First-principles data

Compound  Space group  Case  Functional  Remark  Result
BeCdSn2P4  I-4, No. 82  -  GGA-PBEsol  -  hole mass (harmonic mean over directions) 0.176 m_e; shear modulus (Hill average) 38.62 GPa; Young's modulus (Hill average) 98.16 GPa; elastic constant C11 104.3 GPa; elastic constant C12 54.05 GPa; elastic constant C13 54.09 GPa
MgCdI4  P2/m  -  DFT-LDA  doubtful  hole mass (harmonic mean over directions) 0.785 m_e
Cr2AlInSe6  Cm, No. 8  -  r²SCAN+rVV10  -  hole mass (harmonic mean over directions) 0.581 m_e; largest spin moment on one atom 3.174 μB; energy of mixing from CrAlSe3 and CrInSe3 in the Cmc21 structure 10.12 meV/atom
LiAl2In3S4Se4  P-4  -  SCAN+rVV10  -  hole mass (harmonic mean over directions) 1.286 m_e
SrZn2Sb2O8  P-3  -  r2SCAN meta-GGA  doubtful  hole mass (harmonic mean over directions) 5.317 m_e
Na4TlI5  Immm, No. 71  -  r²SCAN+SOC  -  hole mass (harmonic mean over directions) 0.735 m_e
CaBi2F8  I4/mmm  -  GGA-PBEsol  doubtful  hole mass (harmonic mean over directions) 2.208 m_e
GaAlSeS  P3m1, No. 156  2D form, 2 layers  rVV10  -  hole mass (harmonic mean over directions) 3.139 m_e
ScGeTaO6  P42nm, No. 102  -  r2SCAN meta-GGA  -  hole mass (harmonic mean over directions) 1.916 m_e
VNICl3  P-1, No. 2  -  rev-vdW-DF2  doubtful  hole mass (harmonic mean over directions) 1.617 m_e
germanium monoxide  Imm2, No. 44  2D form, 1 layer  r²SCAN+rVV10  -  hole mass (harmonic mean over directions) 2.989 m_e
CdN6  C2, No. 5  -  GGA-PBEsol  doubtful  hole mass (harmonic mean over directions) 2.629 m_e
ordered W0.6Mo0.4S2  Cm, No. 8  -  r²SCAN+D3(BJ)-ATM  -  hole mass (harmonic mean over directions) 0.675 m_e
GaAl3As2Sb2  Pm, No. 6  -  r2SCAN meta-GGA  -  hole mass (harmonic mean over directions) 0.305 m_e; shear modulus (Hill average) 38.75 GPa; Young's modulus (Hill average) 96.80 GPa; Poisson's ratio (Hill average) 0.249; Vickers hardness (empirical estimate) 5.851 GPa; longitudinal speed of sound in a polycrystal 5.158 km/s
KCdFCl2  P21/m, No. 11  -  GGA-PBEsol  doubtful  hole mass (harmonic mean over directions) 1.260 m_e
Si3CN4  Pm  -  r2SCAN meta-GGA  -  hole mass (harmonic mean over directions) 0.613 m_e; energy of mixing from CN and SiN in the Pnnm structure 176.0 meV/atom
SrAgAuSiTe3Se  P1, No. 1  -  GGA-PBEsol  -  hole mass (harmonic mean over directions) 0.331 m_e; shear modulus (Hill average) 8.16 GPa; Young's modulus (Hill average) 22.24 GPa; highest zone-centre vibration of the computed cell 388.2 cm⁻¹; Poisson's ratio (Hill average) 0.362; longitudinal speed of sound in a polycrystal 2.426 km/s
K4Pt2TeSe3  Cm, No. 8  -  MS-PBEl  doubtful  hole mass (harmonic mean over directions) 1.730 m_e
Sn3ZnO4  Pm, No. 6  -  r²SCAN+rVV10  -  hole mass (harmonic mean over directions) 0.527 m_e; shear modulus (Hill average) 16.81 GPa; Young's modulus (Hill average) 42.94 GPa; Poisson's ratio (Hill average) 0.277
CsBiSSe  R3m  -  r2SCAN meta-GGA  doubtful  hole mass (harmonic mean over directions) 0.762 m_e
NiC4N2H8O4  C2/m, No. 12  2D form, 2 layers  HSE06 hybrid DFT  -  hole mass (harmonic mean over directions) 0.949 m_e; largest spin moment on one atom 1.734 μB
MgSiPAs  Cc, No. 9  -  GGA-PBEsol  -  hole mass (harmonic mean over directions) 0.282 m_e; shear modulus (Hill average) 29.22 GPa; Young's modulus (Hill average) 76.74 GPa; Poisson's ratio (Hill average) 0.313; longitudinal speed of sound in a polycrystal 5.992 km/s
CrTeBr  P-1, No. 2  -  HISS  -  hole mass (harmonic mean over directions) 0.521 m_e; largest spin moment on one atom 3.537 μB
Sn2PtSe6  R-3, No. 148  2D form, 2 layers  r²SCAN+rVV10  doubtful: two programs disagree under rev-vdW-DF2  hole mass (harmonic mean over directions) 1.512 m_e